4H-SiC (P63mc), Ge on Si's site next to interstitial H, 4H polytype, charge +1, Cs symmetry, atom: the defect's H, with 1 C and 1 Si as neighbours / DFT (r2SCAN) / C–H–Si bond angle: 87 °